DFT results

Task: estimate the r2SCAN result for the (010) surface of Hf3PTe3 (space group P21/m) (3.8 Å film).
Answer: average nearest-neighbour interatomic distance 2.613 Å, slab thickness d between the centres of the outermost atoms 4.011 Å and minimum distance between any two atoms 2.513 Å

Task: estimate the PBEsol result for a film with its surfaces parallel to the (010) planes of TiNb$_3$Ga$_2$ (~13 Å thick, indexed on the ordered crystal's axes, outermost Ga replaced by Zn).
Answer: average nearest-neighbour interatomic distance 2.690 Å, vertical height h between the lowest and highest atoms 10.58 Å and substituent–host NN distance in the slab 2.660 Å

Task: estimate the HSE06 result for the (010) surface plane of ZnVO$_3$ (space group Cmcm) (10.2 Å slab).
Answer: average nearest-neighbour interatomic distance 1.805 Å, slab thickness d between the centres of the outermost atoms 9.749 Å and minimum distance between any two atoms 1.569 Å

Q: What does r2SCAN give for the (010) surface plane of Rh$_2$AgZn$_3$ (space group Cmmm) (6.3 Å slab)?
A: The average nearest-neighbour interatomic distance is 2.579 Å, the slab thickness d between the centres of the outermost atoms is 4.646 Å and the minimum distance between any two atoms is 2.524 Å.

Task: estimate the HSE06 result for the (010) surface plane of MgSnO$_2$ (space group Ama2) (9.3 Å slab).
Answer: average nearest-neighbour interatomic distance 2.012 Å, slab thickness d between the centres of the outermost atoms 7.514 Å and minimum distance between any two atoms 1.947 Å

Q: What does r2SCAN give for the (100) surface plane of Mg$_5$La$_6$Ag (space group Cmmm) (8.2 Å slab)?
A: The average nearest-neighbour interatomic distance is 3.303 Å, the slab thickness d between the centres of the outermost atoms is 5.809 Å and the minimum distance between any two atoms is 3.055 Å.

Task: estimate the r2SCAN result for the (10-10) surface of MgCN2 (space group R-3m) (6.6 Å film).
Answer: average nearest-neighbour interatomic distance 1.424 Å, slab thickness d between the centres of the outermost atoms 6.014 Å and minimum distance between any two atoms 1.182 Å

Q: What does r2SCAN give for the (11-20) surface plane of Sc$_2$SbS (space group R3m) (5.6 Å slab)?
A: The average nearest-neighbour interatomic distance is 2.600 Å, the slab thickness d between the centres of the outermost atoms is 4.596 Å and the minimum distance between any two atoms is 2.499 Å.

Q: What does r2SCAN give for the (010) surface plane of Cu$_3$AsSe$_4$ (space group Pmn2$_1$) (13.4 Å slab)?
A: The average nearest-neighbour interatomic distance is 2.369 Å, the slab thickness d between the centres of the outermost atoms is 11.80 Å and the minimum distance between any two atoms is 2.290 Å.

Q: What does r2SCAN give for the (110) surface of TiCrMnAl (space group F-43m) (8.4 Å film) (remark: doubtful)?
A: The average nearest-neighbour interatomic distance is 2.566 Å, the slab thickness d between the centres of the outermost atoms is 6.480 Å and the minimum distance between any two atoms is 2.487 Å.

Task: estimate the r2SCAN result for the (101) surface plane of Mg$_2$La$_3$In (space group P4/mmm) (14.8 Å slab).
Answer: average nearest-neighbour interatomic distance 3.355 Å, slab thickness d between the centres of the outermost atoms 13.86 Å and minimum distance between any two atoms 3.244 Å

Task: estimate the r2SCAN result for the (110) surface of IrRh2Pt (space group P4/mmm) (7.6 Å film).
Answer: average nearest-neighbour interatomic distance 2.629 Å, slab thickness d between the centres of the outermost atoms 5.692 Å and minimum distance between any two atoms 2.595 Å